Simulation summary

With r2SCAN+rVV10, we obtain for RuO4 adsorbed on hydroxylated bixbyite Y2O3(111), with 3.1 bridging OH per nm² (coverage 0.52 per nm², intact) (remark: the gap nearly closes, so it's sensitive to the cell and method) an E_def,surf of 0.39 eV, a distortion energy of the adsorbate, E_dist,ads of 1.14 eV, an interaction term of the adsorption energy, with adsorbate and surface in their deformed geometries of -3.13 eV, a nonlocal correlation contribution to the adsorption energy (dispersion) of -0.37 eV, an adsorption-induced change in zero-point energy of 0.01 eV and a highest harmonic vibrational frequency of the adsorbate of 902 cm-1.
With r2SCAN-D4//ωB97X-D3(BJ), we obtain for the dissociative attachment process e + SiCl(OH) → Cl⁻ + Si(OH) in the gas phase (remark: not checked against measurements) an E_th (thermochemical, 0 K) of 1.05 eV.
Calculations on tricarbonyl(2,3-dimethylbutadiene)ruthenium adsorbed on a full inhibitor layer of 3-hexyne (bound by hexyne → C6H9* + ½ H2; 2.7 per nm²), less one molecule per cell, on pristine Cu(111) (1.48 nm² supercell) with transition-state theory on rev-vdW-DF2//r2SCAN+rVV10 (remark: not checked against measurements; with estimated vibrations) yield a k_B T² d ln k_des/dT for molecular desorption at 250 °C of 0.62 eV, a common logarithm of k_des in s⁻¹ for the molecularly adsorbed species leaving intact at 150 °C of 11.1 and a common logarithm of k_des in s⁻¹ for the molecularly adsorbed species leaving intact at 250 °C of 12.5.
Calculations on single Li atom on freestanding 1T-TiS2 monolayer with one S vacancy in the top S layer with HSE06+rVV10 on r2SCAN+rVV10 geometries (remark: not checked against measurements) yield a ΔE‡ for downward passage through the sheet, relative to the landing site on the upper face of 2.05 eV and a permeation barrier through the sheet from the lower side, relative to the adsorption site where the atom lands of 2.01 eV.